Computed values

Crystal; Symmetry; System; Theory; Remark; Result
monoclinic ZrO2; P21/c; Os on Zr's site, charge +3, spin 1/2, about C1 symmetry, nucleus: O with 1 Os at 1.94 Å and 3 Zr at 2.28 to 2.49 Å, 1.94 Å from the atom with the most spin; r²SCAN on HSE06 geometries; -; "oxygen-17 quadrupole coupling constant (QCC) -6.32 MHz; site spin magnetisation (Voronoi-cell integration) 0.085 electrons"
MgAl2O4 spinel; Fd-3m, no. 227; Sr(Al); r²SCAN with HSE06 band edges; "a further charge may be stable; this method missed its lab check"; "maximum stable charge state, q_max 0.00 e; minimum stable charge state -1 e"
Sb diffusion along the Σ11 (113)[1-10] symmetric tilt grain boundary in fcc Ir; -; -; PBEsol; the same calculation in r2SCAN missed its lab check; "relative energy of substitutional Sb, referenced to the most stable Sb state there 0.00 eV; energy difference between the substitutional Sb–vacancy pair on Ir sites and the most stable state of Sb there 0.70 eV"
3C-SiC; -; Zn(Si), total magnetic moment 2 μB for q = 0 and 1 μB for q = -1; HISS; such values missed their lab check; "vertical transition energy for radiative electron capture, initial charge state 0 1.29 eV; vertical photoionization energy for electron emission from charge state -1 2.13 eV; photon energy of vertical emission on hole capture at charge -1, if radiative 0.62 eV; vertical optical ionization energy, hole to the valence band, initial charge state 0 1.46 eV"